Computed values

Crystal, Symmetry, System, Theory, ²⁷Al nuclear quadrupole coupling constant (NQCC) [MHz], Atomic spin population (Voronoi partitioning) [electrons]
wurtzite AlN, P63mc, "Pd on Al's site, charge -2, spin 1/2, about Cs symmetry, nucleus: Al with 4 N at 1.82 to 1.91 Å, 3.11 Å from the atom with the most spin, mean of 2 alike", DD-PBE0 on HSE06 geometries, -5.52, 0.007